First-principles data

| crystal | space group | case | experiment | theory | remark | surface energy [J/m²] |
|---|---|---|---|---|---|---|
| fcc nickel(111) surface | - | 8.1 Å slab | Ni (Fm-3m): mean surface energy 2.28 J/m² (crystal-vapor) | MACE-MPA-0 (machine-learned potential) | - | 2.63 |
| Li2GaPTe | P4/mmm | (110) surface, 10.1 Å film | - | DFT (LDA) | doubtful: it includes the strain energy of another functional's geometry | 0.40 |
| Pb2CdS2Se | P-3m1 | (10-10) surface, 10.7 Å film | - | DFT-PBEsol | - | 0.46 |
| PtNiGe2(010) surface | P2_1/m, monoclinic | 7.2 Å slab | - | DFT-PBEsol | - | 1.54 |
| K2Ge2CS(11-20) surface | P3m1, trigonal | 5.2 Å slab | - | DFT-PBE | - | -0.15 |
| body-centered cubic gold(111) surface | - | 3.7 Å slab | Au (Fm-3m): mean surface energy 1.35 J/m² | DFT-PBEsol | - | 1.33 |
| α-ditantalum carbide(11-20) surface | - | 7.7 Å slab | - | PET-OMat-S (machine-learned potential) | - | 3.29 |
| SrCaN(110) surface | P2/m, monoclinic | 12.6 Å slab | - | DFT-PBEsol | - | 0.59 |